Calculated properties

We ran r²SCAN with HSE06 band edges on substitutional platinum on the silicon site in HfSiO4 (I41/amd, tetragonal) and found that its ZPL (e⁻ capture at q = 0) is 3.93 eV, its lattice relaxation energy for electron capture by the 0 charge state is 1.41 eV, its mean phonon energy of the q → q − 1 electron-capture transition with q = 0 is 58 meV, its lower bound on the Huang–Rhys factor S for electron capture in charge state 0 is 24.2, its classical CC-diagram barrier to nonradiative electron trapping by a defect of charge 0 is 1.13 eV and its free-to-bound emission linewidth at 300 K (electron capture in charge state 0) is 0.75 eV.
When interstitial Au in 3C-SiC (F-43m) is calculated with r²SCAN with HSE06 band edges (remark: a lower state may be missing; the guest may have taken a host atom's site), the ZPL (e⁻ capture at q = +2) is 1.43 eV, the lattice relaxation energy for electron capture by the +2 charge state is 0.27 eV, the mean phonon energy of the q → q − 1 electron-capture transition with q = +2 is 77 meV, the lower bound on the Huang–Rhys factor S for electron capture in charge state +2 is 3.5, the classical CC-diagram barrier to nonradiative electron trapping by a defect of charge +2 is 1.26 eV and the free-to-bound emission linewidth at 300 K (electron capture in charge state +2) is 0.36 eV.
We ran DD-RSH-CAM on interstitial Co in Zn2SnO4 (P4122) (remark: a lower state may be missing; the guest may have taken a host atom's site; this method missed its lab check on levels) and found that its ZPL (e⁻ capture at q = +3) is 2.61 eV, its lattice relaxation energy for electron capture by the +3 charge state is 1.13 eV, its mean phonon energy of the q → q − 1 electron-capture transition with q = +3 is 70 meV, its lower bound on the Huang–Rhys factor S for electron capture in charge state +3 is 16.2, its classical CC-diagram barrier to nonradiative electron trapping by a defect of charge +3 is 0.49 eV and its PL band maximum ħω_max for radiative capture of a CBM electron in charge state +3 is 1.49 eV.
We ran r²SCAN with HSE06 band edges on Sb on Zn's site in MgZnO2 (Pmc21) (an ordered alloy) (remark: an unsure finite-size correction) and found that its ZPL (e⁻ capture at q = +3) is 2.04 eV, its lattice relaxation energy for electron capture by the +3 charge state is 1.06 eV, its mean phonon energy of the q → q − 1 electron-capture transition with q = +3 is 47 meV, its lower bound on the Huang–Rhys factor S for electron capture in charge state +3 is 22.8, its classical CC-diagram barrier to nonradiative electron trapping by a defect of charge +3 is 0.23 eV and its free-to-bound emission linewidth at 300 K (electron capture in charge state +3) is 0.62 eV.
We ran r²SCAN with HSE06 band edges on S on O's site in alpha-Ga2O3 (R-3c) (remark: an unsure finite-size correction) and found that its ZPL (e⁻ capture at q = +5) is 3.12 eV, its lattice relaxation energy for electron capture by the +5 charge state is 1.18 eV, its mean phonon energy of the q → q − 1 electron-capture transition with q = +5 is 72 meV, its classical CC-diagram barrier to nonradiative electron trapping by a defect of charge +5 is 0.80 eV and its free-to-bound emission linewidth at 300 K (electron capture in charge state +5) is 0.73 eV.
We ran r²SCAN with HSE06 band edges on substitutional molybdenum on the silicon site in Si2CN4 (Aea2, orthorhombic) and found that its ZPL (e⁻ capture at q = +1) is 3.57 eV, its lattice relaxation energy for electron capture by the +1 charge state is 0.70 eV, its mean phonon energy of the q → q − 1 electron-capture transition with q = +1 is 114 meV, its classical CC-diagram barrier to nonradiative electron trapping by a defect of charge +1 is 2.95 eV and its free-to-bound emission linewidth at 300 K (electron capture in charge state +1) is 0.67 eV.
When substitutional bromine on the oxygen site in bixbyite Sc2O3 is calculated with DD-RSH-CAM (remark: this method missed its lab check on levels), the ZPL (e⁻ capture at q = +2) is 5.72 eV, the lattice relaxation energy for electron capture by the +2 charge state is 1.47 eV, the mean phonon energy of the q → q − 1 electron-capture transition with q = +2 is 57 meV, the lower bound on the Huang–Rhys factor S for electron capture in charge state +2 is 25.8, the classical CC-diagram barrier to nonradiative electron trapping by a defect of charge +2 is 3.09 eV and the PL band maximum ħω_max for radiative capture of a CBM electron in charge state +2 is 4.26 eV.
We ran r²SCAN with HSE06 band edges on Pb on In's site in InAl3As4 (P-43m) (an ordered alloy) (remark: this method missed its lab check on levels) and found that its ZPL (h⁺ capture at q = 0) is 1.45 eV, its relaxation energy E_rel (hole capture, initial charge 0) is 0.15 eV, its ⟨ħω⟩ (h⁺ capture, initial q = 0) is 31 meV, its HR factor S, lower limit (h⁺ capture, charge state 0) is 5.0, its classical energy barrier for hole capture by multiphonon emission at charge 0 is 2.75 eV and its emission FWHM at 300 K for hole capture in charge state 0 is 0.22 eV.
We ran DD-RSH-CAM on the zinc interstitial in ordered AlSb0.5As0.5 (P-4m2, tetragonal) (alloy with ordered site occupancies) (remark: a lower state may be missing; this method missed its lab check on levels) and found that its ZPL (h⁺ capture at q = 0) is 0.97 eV, its relaxation energy E_rel (hole capture, initial charge 0) is 0.07 eV, its luminescence peak if a centre of charge 0 captures a hole radiatively is 0.90 eV and its emission FWHM at 300 K for hole capture in charge state 0 is 0.14 eV.
When substitutional gadolinium on the gallium site in ordered Ga0.125Al0.875N (Cm, monoclinic) (alloy with ordered site occupancies) is calculated with r²SCAN with HSE06 band edges + a polaron self-interaction correction, the ZPL (e⁻ capture at q = +1) is 4.65 eV, the lattice relaxation energy for electron capture by the +1 charge state is 0.64 eV, the mean phonon energy of the q → q − 1 electron-capture transition with q = +1 is 71 meV, the lower bound on the Huang–Rhys factor S for electron capture in charge state +1 is 9.1, the classical CC-diagram barrier to nonradiative electron trapping by a defect of charge +1 is 6.27 eV and the free-to-bound emission linewidth at 300 K (electron capture in charge state +1) is 0.53 eV.
We ran DD-RSH-CAM on the palladium interstitial in MgAl2O4 spinel (remark: a lower state may be missing; this method missed its lab check on levels) and found that its ZPL (e⁻ capture at q = +2) is 4.92 eV, its lattice relaxation energy for electron capture by the +2 charge state is 1.56 eV, its mean phonon energy of the q → q − 1 electron-capture transition with q = +2 is 82 meV, its classical CC-diagram barrier to nonradiative electron trapping by a defect of charge +2 is 1.80 eV, its PL band maximum ħω_max for radiative capture of a CBM electron in charge state +2 is 3.36 eV and its free-to-bound emission linewidth at 300 K (electron capture in charge state +2) is 0.88 eV.
We ran DD-RSH-CAM on substitutional barium on the germanium site in rutile GeO2 (P42/mnm, tetragonal) and found that its ZPL (e⁻ capture at q = 0) is 2.87 eV, its lattice relaxation energy for electron capture by the 0 charge state is 1.07 eV, its mean phonon energy of the q → q − 1 electron-capture transition with q = 0 is 59 meV, its lower bound on the Huang–Rhys factor S for electron capture in charge state 0 is 18.0, its classical CC-diagram barrier to nonradiative electron trapping by a defect of charge 0 is 0.76 eV and its PL band maximum ħω_max for radiative capture of a CBM electron in charge state 0 is 1.80 eV.
We ran DD-RSH-CAM on substitutional palladium on the molybdenum site in 3R-MoS2 (R3m, rhombohedral) (remark: a lower state may be missing) and found that its ZPL (e⁻ capture at q = 0) is 0.79 eV, its lattice relaxation energy for electron capture by the 0 charge state is 0.02 eV, its PL band maximum ħω_max for radiative capture of a CBM electron in charge state 0 is 0.77 eV and its free-to-bound emission linewidth at 300 K (electron capture in charge state 0) is 0.08 eV.
When substitutional rhenium on the strontium site in cubic perovskite SrTiO3 is calculated with DD-RSH-CAM (remark: an unsure finite-size correction), the ZPL (e⁻ capture at q = +5) is 2.53 eV, the lattice relaxation energy for electron capture by the +5 charge state is 1.19 eV, the mean phonon energy of the q → q − 1 electron-capture transition with q = +5 is 82 meV, the lower bound on the Huang–Rhys factor S for electron capture in charge state +5 is 14.5, the classical CC-diagram barrier to nonradiative electron trapping by a defect of charge +5 is 0.38 eV and the PL band maximum ħω_max for radiative capture of a CBM electron in charge state +5 is 1.34 eV.
We ran HSE06 on substitutional potassium on the aluminum site in CuAu-I Ga0.5Al0.5As (alloy with ordered site occupancies) and found that its ZPL (e⁻ capture at q = -1) is 0.86 eV, its lattice relaxation energy for electron capture by the -1 charge state is 0.37 eV, its mean phonon energy of the q → q − 1 electron-capture transition with q = -1 is 21 meV, its lower bound on the Huang–Rhys factor S for electron capture in charge state -1 is 17.7, its classical CC-diagram barrier to nonradiative electron trapping by a defect of charge -1 is 0.16 eV and its PL band maximum ħω_max for radiative capture of a CBM electron in charge state -1 is 0.49 eV.
We ran r²SCAN+rVV10 with HSE06 band edges on substitutional vanadium on the antimony site in stibnite Sb2S3 (4c site, 5-fold coordinated by sulfur, average site–S distance 2.70 Å) (remark: this method missed its lab check on levels) and found that its ZPL (e⁻ capture at q = +1) is 1.07 eV, its lattice relaxation energy for electron capture by the +1 charge state is 0.54 eV, its mean phonon energy of the q → q − 1 electron-capture transition with q = +1 is 30 meV, its lower bound on the Huang–Rhys factor S for electron capture in charge state +1 is 17.8, its classical CC-diagram barrier to nonradiative electron trapping by a defect of charge +1 is 0.13 eV and its free-to-bound emission linewidth at 300 K (electron capture in charge state +1) is 0.41 eV.